{"compound": "MoW3", "space_group": "P2/m, No. 10", "system": "at the lattice parameters of TaW3", "method": "DFT-PBE", "electronic density of states near the Fermi level (within about 0.2 eV) [states/eV per atom]": 0.492, "⟨v_F⟩ [10⁵ m/s]": 7.079}
{"compound": "Sc2V2GeSi", "space_group": "P4mm, No. 99", "system": "-1% uniaxial deformation along [100]", "method": "DFT-PBE", "electronic density of states near the Fermi level (within about 0.2 eV) [states/eV per atom]": 0.893, "degree of spin polarisation around E_F [%]": 5.51, "maximum spin magnetic moment on a single atom [μ_B]": 0.171, "energy relative to the unstrained structure [meV per atom]": -0.035, "uniaxial stress (tension positive) [GPa]": 0.224}
{"compound": "hcp Co", "space_group": "P63/mmc, No. 194", "system": "external pressure of 6 GPa", "method": "DFT-PBEsol", "electronic density of states near the Fermi level (within about 0.2 eV) [states/eV per atom]": 0.810, "⟨v_F⟩ [10⁵ m/s]": 3.575, "degree of spin polarisation around E_F [%]": -62.38, "maximum spin magnetic moment on a single atom [μ_B]": 1.672, "measured": "Co (P63/mmc) at ambient pressure: ordered moment 1.72 μB (for Co, 0 K, neutron diffraction)"}
{"compound": "Si5Ge3Sn2", "space_group": "R3m, No. 160", "system": "external pressure of 1 GPa", "method": "DFT (LDA)", "electronic density of states near the Fermi level (within about 0.2 eV) [states/eV per atom]": 0.148}
{"compound": "Co2OTe", "space_group": "P3m1, No. 156", "system": "+2.4% uniaxial deformation along [11-20]", "method": "DFT-PBEsol", "electronic density of states near the Fermi level (within about 0.2 eV) [states/eV per atom]": 0.731, "⟨v_F⟩ [10⁵ m/s]": 1.834, "degree of spin polarisation around E_F [%]": -29.58, "maximum spin magnetic moment on a single atom [μ_B]": 2.065, "energy relative to the unstrained structure [meV per atom]": 1.742, "uniaxial stress (tension positive) [GPa]": 1.627}
{"compound": "TaWCrN3", "space_group": "P3m1, No. 156", "method": "LDA (VWN)", "electronic density of states near the Fermi level (within about 0.2 eV) [states/eV per atom]": 0.616}
{"compound": "LaZn", "space_group": "Pm-3m", "system": "on the lattice of YZn", "method": "DFT-PBE", "electronic density of states near the Fermi level (within about 0.2 eV) [states/eV per atom]": 0.900, "⟨v_F⟩ [10⁵ m/s]": 5.141}
{"compound": "CaCuOTe", "space_group": "Cmcm, No. 63", "method": "revTPSS", "electronic density of states near the Fermi level (within about 0.2 eV) [states/eV per atom]": 0.240}
{"compound": "IrNi3Si2", "space_group": "P-3m1, No. 164", "method": "SCAN", "electronic density of states near the Fermi level (within about 0.2 eV) [states/eV per atom]": 0.379}
{"compound": "δ-Al3Ni2", "space_group": "P-3m1", "method": "DFT (r2SCAN)", "electronic density of states near the Fermi level (within about 0.2 eV) [states/eV per atom]": 0.243}
{"compound": "WNi2RuSi4", "space_group": "Pm, No. 6", "system": "external pressure of 6 GPa", "method": "DFT (r2SCAN)", "electronic density of states near the Fermi level (within about 0.2 eV) [states/eV per atom]": 0.339}
{"compound": "Ba2RuNbO6", "space_group": "Fm-3m, No. 225", "method": "DFT-PBEsol", "electronic density of states near the Fermi level (within about 0.2 eV) [states/eV per atom]": 0.369, "degree of spin polarisation around E_F [%]": -68.12, "maximum spin magnetic moment on a single atom [μ_B]": 0.683}